First-principles data

compound	space group	functional	result
orthorhombic MgZnMnSiO$_{6}$	Cmce	r2SCAN+U	⟨q$_{Bader}$⟩(Mg) 1.75 e; ⟨q$_{Bader}$⟩(Zn) 1.34 e; ⟨q$_{Bader}$⟩(Mn) 1.98 e; ⟨q$_{Bader}$⟩(Si) 3.31 e; ⟨q$_{Bader}$⟩(O) -1.40 e
orthorhombic rubidium palladium rhodium fluoride (RbPdRhF$_{6}$)	Imma	r²SCAN	⟨q$_{Bader}$⟩(Rb) 0.94 e; ⟨q$_{Bader}$⟩(Pd) 1.32 e; ⟨q$_{Bader}$⟩(Rh) 1.68 e; ⟨q$_{Bader}$⟩(F) -0.66 e
monoclinic iron indium bromide (Fe$_{2}$InBr$_{8}$)	Cm	r2SCAN+U+rVV10	ΔE$_{f}$ -0.74 eV/atom
Sr2YCu2NbO8	P4/mmm	HSE	calculated lowest direct bandgap 2.79 eV